Computed values

Crystal	Symmetry	Case	Theory	Remark	Result
quartz (SiO2)	P3_221, #154	boron incorporated on the silicon sublattice (BSi), in its lowest form at each charge	HSE06	the supercell may bias an open shell's anisotropy; not checked against measurements	dE_f/dε for biaxial strain in the (001) plane, tension positive, q = 0 22 meV/%; dE_f/dε for uniaxial stress ∥ [100] (ε > 0 in tension, q = 0, min. over orientations) -8 meV/%; rate of change of the formation energy with uniaxial-stress tensile strain along [100], q = 0, highest value over orientations 40 meV/%
B substituting for Si at the coincidence interface of tetragonal MoSi2(110) with Ti-terminated TiN(111)	-	one solute atom per 0.71 nm², matched at 4:9 surface cells, rotated by 0.1°, TiN strained by 0.9% and 0.6%	r²SCAN	not checked against measurements; an idealized interface, with no sites tried inside the TiN; the conductor would break within itself first	segregation energy at the TiN fracture surface relative to substitutional solute in bulk MoSi2 (negative if favourable) 0.18 eV